According to HSEsol, a free-standing 2D crystal of BiC6P2V3 has a calculated E_gap of 0.48 eV.
According to HSE06@PBE, a slab cut parallel to the (11-20) plane of AlO3Y (around 11 Å in thickness) has a calculated E_gap of 5.62 eV.